DFT results

Compound	Case	Method	Interatomic distance R(Cu-I) for the bond cleaved during the reaction [angstrom]	Mayer bond order of the reaction's scissile Cu–I bond	Cu-Si internuclear distance for the bond formed in going from reactants to products [angstrom]	Mayer bond order for the copper–silicon bond established in the course of the reaction	Si-I internuclear distance for the bond formed in going from reactants to products [angstrom]	Mayer bond order for the silicon–iodine bond established in the course of the reaction
the reactant complex of the gas-phase insertion CuI + SiCl2 → Cu(SiCl2I)	singlet	ωB97X-D3(BJ)	2.39	1.07	2.19	0.99	4.58	0.08